Calculated properties

Ba2Sr2Ca2H7Cl4F in Pmm2 | r2SCAN | compression modulus 43 GPa
Cu3WAsSe3 in R3m, No. 160 | r2SCAN | compression modulus 42 GPa
CaGd3Y4N8 in I4/mmm | r2SCAN | compression modulus 155 GPa
NbPd3Te in Amm2, No. 38 | r2SCAN | compression modulus 49 GPa
MgZr4Pt4Au2Pb4Sn in I-4, No. 82 | r2SCAN+rVV10 | compression modulus 123 GPa
YbHf6O10N2 in P1 | r2SCAN | compression modulus 200 GPa
CeCu3Mn4O12 in Im-3 | r2SCAN | compression modulus 206 GPa
orthorhombic InVO4 | r2SCAN+U | compression modulus 87 GPa [experiment: bulk modulus = 69 GPa (CrVO4-type)]
PtIn in C2/m | r2SCAN | compression modulus 146 GPa
Ba4Sr4Y4Al3SiO17N2F in Cm, No. 8 | r2SCAN | compression modulus 113 GPa
ScTi3Sn7SbO16 in P2_1, No. 4 | r2SCAN | compression modulus 69 GPa
HfTe8 in P-31m, No. 162 | r2SCAN+rVV10 | compression modulus 26 GPa